Computed values

LiCaCoH6, (110) film, about 9 Å thick, with F for the outermost H
functional: PBEsol+DMFT
largest lasting moment of a d shell in the paramagnet: 0.046 μB
largest instantaneous moment of a d shell: 1.189 μB

HfRhPtAl (space group I-4m2), substitutional Si on the Al site (Si_Al), 1/8 substitution
functional: PBEsol+DMFT
largest lasting moment of a d shell in the paramagnet: 0.068 μB
largest instantaneous moment of a d shell: 1.192 μB

Ta4Pd (space group Fmmm), (001) surface, 11.1 Å film
functional: PBEsol+DMFT
largest lasting moment of a d shell in the paramagnet: 0.000 μB
largest instantaneous moment of a d shell: 0.794 μB
mass enhancement of the quasiparticles: 1.003

Ti5Ni4P4 (space group P-1)
functional: PBEsol+DMFT
largest lasting moment of a d shell in the paramagnet: 0.145 μB
largest instantaneous moment of a d shell: 1.628 μB

MnPt5P (space group P4/mmm), substitutional Ag on the Pt site (Ag_Pt) (11-fold site), 1/20 substitution
functional: PBEsol+DMFT
largest lasting moment of a d shell in the paramagnet: 4.148 μB
largest instantaneous moment of a d shell: 4.225 μB

211 MAX phase Ti2AlC, substitutional Cr on the Ti site (Cr_Ti), 1/16 substitution
functional: PBEsol+DMFT
largest lasting moment of a d shell in the paramagnet: 0.319 μB
largest instantaneous moment of a d shell: 1.986 μB

NiAs-type IrSn, substitutional Mn on the Ir site (Mn_Ir), dopant: Mn, 16.7%
functional: PBEsol+DMFT
largest lasting moment of a d shell in the paramagnet: 3.601 μB
largest instantaneous moment of a d shell: 3.735 μB

Zr2Ti2CrN5 (space group R3m), neutral Zr vacancy (V_Zr) (site 2 of 2), supercell of 40 atoms
functional: PBEsol+DMFT
largest lasting moment of a d shell in the paramagnet: 2.604 μB
largest instantaneous moment of a d shell: 2.904 μB

Fe3GeTe2 (space group P63/mmc)
functional: PBEsol+DMFT
largest lasting moment of a d shell in the paramagnet: 1.852 μB
largest instantaneous moment of a d shell: 2.366 μB

IrCo2NiAl4 (space group R-3m), substitutional Ge on the Al site (Ge_Al) (next to 6 Al, 4 Co, 3 Ir and 1 Ni), 1/16 substitution
functional: PBEsol+DMFT
largest lasting moment of a d shell in the paramagnet: 0.370 μB
largest instantaneous moment of a d shell: 1.357 μB

MnOF2(0 1 0) (space group P21/c), slab thickness = 7.4 Å
functional: PBEsol+DMFT
largest lasting moment of a d shell in the paramagnet: 4.692 μB
largest instantaneous moment of a d shell: 4.729 μB

RhTeBr (space group P21/m), sheet, 1 layer
functional: PBEsol+DMFT
largest lasting moment of a d shell in the paramagnet: 0.016 μB
largest instantaneous moment of a d shell: 1.143 μB

Ni5ZnP (space group P4/mmm), substitutional C on the P site (C_P), 1/4 substitution
functional: PBEsol+DMFT
largest lasting moment of a d shell in the paramagnet: 0.170 μB
largest instantaneous moment of a d shell: 1.004 μB

Ta4NbMo2C7 (space group Cm)
functional: PBEsol+DMFT
largest lasting moment of a d shell in the paramagnet: 0.133 μB
largest instantaneous moment of a d shell: 1.738 μB

CrRh3, (100) film, about 8 Å thick
functional: PBEsol+DMFT
largest lasting moment of a d shell in the paramagnet: 3.765 μB
largest instantaneous moment of a d shell: 3.966 μB

MgMnBi2S4Cl2 (space group C2/m)
functional: PBEsol+DMFT
remark: not the ground state
largest lasting moment of a d shell in the paramagnet: 4.788 μB
largest instantaneous moment of a d shell: 4.811 μB

La6CoTe2 (space group P31m), neutral Co-on-Te antisite defect (Co_Te), supercell of 27 atoms
functional: PBEsol+DMFT
largest lasting moment of a d shell in the paramagnet: 0.710 μB
largest instantaneous moment of a d shell: 1.584 μB

LaZr2CrN4 (space group P21/m), neutral Cr vacancy, 32-atom cell
functional: PBEsol+DMFT
largest lasting moment of a d shell in the paramagnet: 0.984 μB
largest instantaneous moment of a d shell: 2.101 μB

Hf2CoNi6(0 0 1) (space group C2/m), slab thickness = 11.9 Å
functional: PBEsol+DMFT
largest lasting moment of a d shell in the paramagnet: 0.463 μB
largest instantaneous moment of a d shell: 1.480 μB
mass enhancement of the quasiparticles: 1.608

Rb2CoS2 (space group Ibam), substitutional P on the S site (P_S), dopant: P, 25%
functional: PBEsol+DMFT
remark: not the ground state
largest lasting moment of a d shell in the paramagnet: 1.167 μB
largest instantaneous moment of a d shell: 1.696 μB

BaMnPF(1 0 0) (space group P4/nmm), slab thickness = 3.9 Å
functional: PBEsol+DMFT
largest lasting moment of a d shell in the paramagnet: 4.517 μB
largest instantaneous moment of a d shell: 4.571 μB

TiAu3Zn2 (space group P4/mmm), (110) surface, 6.5 Å film
functional: PBEsol+DMFT
largest lasting moment of a d shell in the paramagnet: 0.737 μB
largest instantaneous moment of a d shell: 1.799 μB
mass enhancement of the quasiparticles: 1.448

CrAl, (110) film, about 11 Å thick
functional: PBEsol+DMFT
largest lasting moment of a d shell in the paramagnet: 3.021 μB
largest instantaneous moment of a d shell: 3.408 μB

Li4Mn2Br7Cl (space group P1), closely spaced impurity pair
functional: PBEsol+DMFT
largest lasting moment of a d shell in the paramagnet: 4.873 μB
largest instantaneous moment of a d shell: 4.885 μB